SiC (P6₃mc), S_Si at a single Shockley stacking fault (1SSF) of type (3,1) on (0001), 4H phase, Zhdanov symbol read toward the Si-terminated face, defect charge 0, with respect to its quasi-cubic bulk site by r2SCAN (VASP) (remark: not checked against measurements; a lower structure may be missing) => site energy at 0.9 Å from the fault center toward the anion face (cubic stacking) -0.087 eV, relative energy of the site with local hexagonal stacking 1.6 Å from the fault midplane on the cation-face side -0.002 eV, site energy at 3.5 Å from the fault center toward the anion face (cubic stacking) -0.028 eV, relative energy of the site with local hexagonal stacking 4.1 Å from the fault midplane on the cation-face side -0.045 eV, relative energy of the site with local hexagonal stacking 14.2 Å from the fault midplane on the cation-face side 0.022 eV
Si (Fd3̄m), Si-site Ti at the (111) ISF, net charge 0, measured from its energy on the bulk site by r2SCAN (VASP) (remark: not checked against measurements) => site energy at 0.4 Å from the fault center (hexagonal stacking) -0.095 eV, site energy at 2.8 Å from the fault center (hexagonal stacking) -0.046 eV, segregation energy in a cubic-stacked layer 3.6 Å from the fault centre -0.048 eV, segregation energy in a cubic-stacked layer 5.9 Å from the fault centre 0.018 eV, segregation energy in a cubic-stacked layer 9.8 Å from the fault centre -0.001 eV
Ge (Fd3̄m), interstitial platinum atom at an extrinsic-type stacking fault lying in the (111) plane, defect charge 0, most favorable bulk site taken as zero by PBEsol on rescaled r2SCAN geometries (VASP) (remark: not checked against measurements) => site energy at 1.7 Å from the fault center with 6 Ge neighbors -0.146 eV
GaP (F4̄3m), silicon on a gallium site at an antiphase domain boundary lying on (110), boundary with a lateral offset from the ideal structure, +1 charge state, energy at its bulk site set to zero by HSE06 on r2SCAN geometries (VASP) (remark: not checked against measurements; the reference site may not be converged) => site energy ΔE with a coordination shell of 3 P and 1 Ga, 0.9 Å from the central plane of the planar defect -0.150 eV, site energy at 2.9 Å from the fault center with 4 P neighbors 0.122 eV
InP (F-43m), interstitial Na at the coherent twin boundary on (111), a rotation twin, charge +1, relative to its lowest site in the bulk on the polar fault's lower-energy side by PBEsol on rescaled r2SCAN geometries (VASP) (remark: not checked against measurements; uncertain by about 0.005 eV from the potential step across the fault) => site energy ΔE with a coordination shell of 3 P and 3 In, 0.0 Å from the central plane of the planar defect -0.288 eV
AlP (F4̄3m), P-site C at the (111) ISF, charge q = -1, vs. the same site in the bulk on the polar fault's lower-energy side by PBEsol on rescaled r2SCAN geometries (VASP) (remark: not checked against measurements; uncertain by about 0.005 eV from the potential step across the fault) => site energy E_site in hexagonal (ABA) stacking at a distance of 0.4 Å from the central plane of the fault in the anion-face direction 0.030 eV, relative energy of the site with local hexagonal stacking 2.8 Å from the fault midplane on the cation-face side 0.046 eV, site energy at 3.6 Å from the fault center toward the anion face (cubic stacking) 0.013 eV
GaAs (F4̄3m), Sn substituting for As at an extrinsic stacking fault (ESF) on (111), charge q = -1, vs. the same site in the bulk on the polar fault's lower-energy side by PBEsol on rescaled r2SCAN geometries (VASP) (remark: not checked against measurements; uncertain by about 0.005 eV from the potential step across the fault) => site energy at 1.2 Å from the fault center toward the cation face (cubic stacking) 0.006 eV, site energy E_site in hexagonal (ABA) stacking at a distance of 2.0 Å from the central plane of the fault in the anion-face direction -0.005 eV
Al (Fm3̄m), Al-site Ca at the (111) ISF, bulk site taken as the zero of energy by PBEsol on rescaled r2SCAN geometries (VASP) (remark: not checked against measurements) => site energy at 1.2 Å from the fault center (hexagonal stacking) -0.210 eV, segregation energy in a cubic-stacked layer 3.5 Å from the fault centre -0.125 eV
BAs (F4̄3m), As vacancy at the coherent (111) twin boundary, rotational twin, +1 charge state, energy zero at its bulk site on the lower-energy side of the polar interface by r2SCAN (VASP) (remark: not checked against measurements; uncertain by about 0.005 eV from the potential step across the fault) => relative energy of the site with local hexagonal stacking 1.1 Å from the fault midplane on the cation-face side 0.077 eV, site energy at 1.7 Å from the fault center toward the anion face (cubic stacking) 0.007 eV, site energy at 3.8 Å from the fault center toward the cation face (cubic stacking) 0.098 eV, site energy at 4.5 Å from the fault center toward the anion face (cubic stacking) 0.004 eV, site energy at 6.6 Å from the fault center toward the cation face (cubic stacking) 0.040 eV
Cu (Fm3̄m), indium as a solute on the (111) face, (557) vicinal, no reconstruction, ⟨110⟩/{100} steps, terrace width 12.4 Å, In–In separation 7.6 Å parallel to the step, energy zero: In_Cu in the surface layer at mid-terrace by RPBE on rescaled PBEsol geometries (remark: not checked against measurements; sensitive to the k-mesh) => site energy of the solute embedded in the step edge in place of one copper atom -0.10 eV, substitutional site energy at a surface-layer Cu position at the step bottom 0.24 eV, site energy of the solute adsorbed at the step, with a bulk reservoir for the extra copper atom 0.00 eV, site energy as a terrace adatom (extra Cu atom referenced to the bulk) 0.37 eV
GaSb (F4̄3m), tin on a gallium site at an antiphase domain boundary lying on (110), net charge +1, measured from its energy on the bulk site by HSE06 on r2SCAN geometries (VASP) (remark: not checked against measurements) => site energy ΔE with a coordination shell of 1 Ga and 3 Sb, 1.0 Å from the central plane of the planar defect -0.190 eV, site energy at 3.3 Å from the fault center with 4 Sb neighbors 0.016 eV